With the bands' velocities (r2SCAN, with PBEsol's spin-orbit correction), we obtain for Hf2CN [I41/amd] (spin-orbit: if heavy) a plasma frequency ω<sub>p</sub> (r²SCAN, with any spin-orbit correction) of 6.27 eV.
Calculations on Cr3Re2C4 [R3m] (spin-orbit: if heavy) with the bands' velocities (r2SCAN, with PBEsol's spin-orbit correction) yield a plasma frequency ω<sub>p</sub> (r²SCAN, with any spin-orbit correction) of 3.80 eV.
Calculations on orthorhombic Zr<sub>3</sub>SnO [Cmcm, orthorhombic] with the bands' velocities (r2SCAN, with PBEsol's spin-orbit correction) yield a plasma frequency ω<sub>p</sub> (r²SCAN, with any spin-orbit correction) of 3.08 eV.
With the bands' velocities (r2SCAN, with PBEsol's spin-orbit correction), we obtain for cubic Y<sub>2</sub>NiIr [Fm-3m, cubic] (spin-orbit: if heavy) a plasma frequency ω<sub>p</sub> (r²SCAN, with any spin-orbit correction) of 5.13 eV.
With the bands' velocities (r2SCAN, with PBEsol's spin-orbit correction), we obtain for trigonal Ta<sub>2</sub>WMo<sub>3</sub> [P-3m1, trigonal] a plasma frequency ω<sub>p</sub> (r²SCAN, with any spin-orbit correction) of 7.15 eV.
Calculations on tetragonal TiSiTe [P4/nmm, tetragonal] (spin-orbit: if heavy) with the bands' velocities (r2SCAN, with PBEsol's spin-orbit correction) yield a plasma frequency ω<sub>p</sub> (r²SCAN, with any spin-orbit correction) of 2.94 eV.
With the bands' velocities (r2SCAN, with PBEsol's spin-orbit correction), we obtain for 1T-PtTe<sub>2</sub> a plasma frequency ω<sub>p</sub> (r²SCAN, with any spin-orbit correction) of 3.39 eV.
With the bands' velocities (r2SCAN, with PBEsol's spin-orbit correction), we obtain for rhombohedral Ca<sub>2</sub>Lu<sub>3</sub>N<sub>4</sub> [R-3m, rhombohedral] (spin-orbit: if heavy) a plasma frequency ω<sub>p</sub> (r²SCAN, with any spin-orbit correction) of 1.96 eV.
Calculations on hexagonal Hf<sub>2</sub>InP [P6<sub>3</sub>/mmc, hexagonal] (spin-orbit: if heavy) with the bands' velocities (r2SCAN, with PBEsol's spin-orbit correction) yield a plasma frequency ω<sub>p</sub> (r²SCAN, with any spin-orbit correction) of 3.02 eV.
With the bands' velocities (r2SCAN, with PBEsol's spin-orbit correction), we obtain for tetragonal La<sub>2</sub>ZnSb<sub>4</sub> [P-4m2, tetragonal] (spin-orbit: if heavy) a plasma frequency ω<sub>p</sub> (r²SCAN, with any spin-orbit correction) of 4.26 eV.
Calculations on orthorhombic Pt<sub>2</sub>Ag<sub>5</sub>H<sub>4</sub> [Cmmm, orthorhombic] (spin-orbit: if heavy) with the bands' velocities (r2SCAN, with PBEsol's spin-orbit correction) yield a plasma frequency ω<sub>p</sub> (r²SCAN, with any spin-orbit correction) of 5.64 eV.
With the bands' velocities (r2SCAN, with PBEsol's spin-orbit correction), we obtain for rhombohedral Mo<sub>3</sub>Re<sub>2</sub>C<sub>4</sub> [R3m, rhombohedral] (spin-orbit: if heavy) a plasma frequency ω<sub>p</sub> (r²SCAN, with any spin-orbit correction) of 4.19 eV.